Simulation summary

Crystal, Space group, Case, Theory, Result
orthorhombic Hg2SnSiAs4, "Fmm2, No. 42", -, GGA-PBEsol, density of states within about 0.4 eV of the Fermi energy 0.188 states/eV per atom; ΔE relative to the I-4 configuration 37.43 meV per atom
monoclinic Ge2SbTe2Se, "Pm, No. 6", -, DFT-LDA, density of states within about 0.4 eV of the Fermi energy 0.246 states/eV per atom
triclinic C10H6Cl2AgI4N2, "P-1, No. 2", -, r²SCAN+D3(BJ), density of states within about 0.4 eV of the Fermi energy 0.114 states/eV per atom
CuInSbSe4, Imma, on the lattice of CuInSbS4, LDA+U, density of states within about 0.4 eV of the Fermi energy 0.256 states/eV per atom
trigonal Al3B3Sb4As2, "P3m1, No. 156", biaxially strained by -2.4% in the (0001) plane, MN15-L, density of states within about 0.4 eV of the Fermi energy 0.117 states/eV per atom
Pb5Si8C, R3m, -, r²SCAN+rVV10, density of states within about 0.4 eV of the Fermi energy 0.374 states/eV per atom
monoclinic Sn3Si3C4Ge2, "Cm, No. 8", biaxially strained by -0.8% in the (001) plane, LAK, density of states within about 0.4 eV of the Fermi energy 0.102 states/eV per atom
hexagonal Zr6IrBiSb, "P-6, No. 174", -, r²SCAN, density of states within about 0.4 eV of the Fermi energy 0.746 states/eV per atom